formula; symmetry; system; method; computed bandgap [eV]
monoclinic Zn2Si2PAs3; C2; +3% biaxial (001) strain at constant perpendicular cell length; DD-RSH-CAM; 1.78
AgCuIn2S4; I-42m; -; HSE; 1.14